Simulation summary

AlCu [P4/mmm] by PET-OMat-S (machine-learned potential) -> energy of formation -0.17 eV/atom; vs lab value: AlCu (C2/m): formation enthalpy -9.8 kcal/mol (298 K)